Simulation summary

orthorhombic B<sub>3</sub>P<sub>2</sub>N (Cmc2<sub>1</sub>, no. 36) by GFN1-xTB (tight binding) -> lowest zone-center optical phonon frequency (negative if imaginary) 183.9 cm^-1
tetragonal Li<sub>2</sub>FCl (P4/mmm, no. 123) by MS2 -> average electron effective mass 0.54 mₑ
tetragonal AlIn<sub>2</sub>Sb<sub>3</sub> (I-4m2, no. 119) by DFT (PBEsol) -> elastic Debye temperature θ<sub>D</sub> 218.2 K
ZrN (P63/mmc), +1% uniaxial strain along [0001], other dimensions held by DFT (PBEsol) -> mean NN distance 2.320 Å, minimum first-shell coordination distance d<sub>min</sub> of N 2.320 Å, longest N–X distance (X = first-shell neighbor) 2.320 Å
rhombohedral Mg<sub>7</sub>SeTe<sub>6</sub> (R-3m, no. 166), +1.2% biaxial strain in the (0001) plane by PET-OMat-S+D3(BJ) (machine-learned potential) -> strain energy E<sub>s</sub> 2.300 meV/atom, mean in-plane normal stress in the tension-positive convention 1.228 GPa
cubic Ti<sub>2</sub>LaKO<sub>6</sub> (Fm-3m, no. 225) by mBJ (remark: doubtful) -> hole eff. mass (directional harmonic avg.) 1.495 mₑ
monoclinic AlGaO<sub>3</sub> (Cm, no. 8), +4.5% uniaxial strain along [100] by DFT (PBE) -> volume 10.5 Å³ per atom
monoclinic CrMo<sub>2</sub>Sc (P2/m, no. 10) by DFT (PBEsol) -> minimum first-shell coordination distance d<sub>min</sub> of Cr 2.620 Å, longest Cr–X distance (X = first-shell neighbor) 2.748 Å
tetragonal WPbLi<sub>2</sub>O<sub>6</sub> (P4/m, no. 83) by WC (remark: doubtful: it includes the strain energy of another functional's geometry) -> ΔH<sub>f</sub> -1.67 eV per atom
tetragonal SnGeS<sub>2</sub> (P4mm, no. 99) by SCAN -> calculated lowest direct band-gap energy E<sub>dir</sub> 0.639 eV
rhombohedral ZrTi<sub>4</sub>N<sub>5</sub> (R-3m, no. 166), at 6 GPa by DFT-LDA -> DOS within ~0.2 eV of E<sub>F</sub> 0.385 states/eV per atom
tetragonal BiSc<sub>2</sub>O<sub>4</sub>Cl (P4/mmm, no. 123) by DFT (PBEsol) -> calculated lowest direct band-gap energy E<sub>dir</sub> 2.439 eV
Na3SbS4 (I-43m), -2% uniaxial strain along [111] by MACE-MPA-0+D3(BJ) (machine-learned potential) -> strain energy E<sub>s</sub> 0.570 meV/atom, tension-positive uniaxial stress -0.446 GPa
tetragonal calcium ruthenium trioxide (CaRuO<sub>3</sub>) (I4/mcm, no. 140) by LAK (remark: doubtful: it includes the strain energy of another functional's geometry) -> ΔH<sub>f</sub> -2.14 eV per atom
CoNi2Sn6 (Immm) by PET-OMat-S (machine-learned potential) -> ΔH<sub>f</sub> -0.15 eV per atom
tetragonal Pb<sub>5</sub>S<sub>3</sub>Te<sub>2</sub> (I4/mmm, no. 139) by rev-vdW-DF2 -> calculated energy gap 0.19 eV
tetragonal barium iron tantalate (Ba<sub>2</sub>FeTaO<sub>6</sub>) (P4/mmm, no. 123), at 3 GPa by DFT (PBEsol) -> DOS within ~0.2 eV of E<sub>F</sub> 0.249 states/eV per atom, degree of spin polarisation around E<sub>F</sub> -45.78 %, largest on-site spin moment 3.198 Bohr magnetons
alpha-titanium by DFT-LDA (remark: doubtful) -> mean magnitude of the group velocity on the Fermi surface 2.537 10⁵ m/s
cubic AlTlLi<sub>2</sub> (Fm-3m, no. 225) by PET-MAD-S 1.6 (machine-learned potential) -> bulk modulus K 36 GPa
orthorhombic NiNa<sub>2</sub>As<sub>2</sub> (Cmcm, no. 63) by PET-OMat-S (machine-learned potential) -> isotropic shear modulus μ (Hill approximation) 16.00 GPa, E<sub>VRH</sub> 40.98 GPa, Poisson's ratio (Hill) 0.280, longitudinal sound velocity v<sub>l</sub> (polycrystalline) 3.630 km/s, polycrystalline shear wave velocity 2.006 km/s, elastic Debye temperature θ<sub>D</sub> 240.2 K
trigonal Al<sub>2</sub>LuLaO<sub>6</sub> (P-3m1, no. 164) by revTPSS -> hole eff. mass (directional harmonic avg.) 1.798 mₑ
hexagonal In<sub>2</sub>Co<sub>2</sub>AgAu (P-6m2, no. 187) by DFT (PBEsol) (remark: not the ground state) -> degree of spin polarisation around E<sub>F</sub> -66.02 %, largest on-site spin moment 1.489 Bohr magnetons
LaScO3 (P2/m) by rev-vdW-DF2 -> ΔH<sub>f</sub> -3.58 eV per atom
monoclinic Nb<sub>2</sub>VHfN<sub>4</sub> (P2/m, no. 10) by r²SCAN+rVV10 (remark: doubtful: the run may have ended in a false, metastable or unconverged electronic or spin state) -> DOS within ~0.2 eV of E<sub>F</sub> 0.526 states/eV per atom, largest on-site spin moment 0.036 Bohr magnetons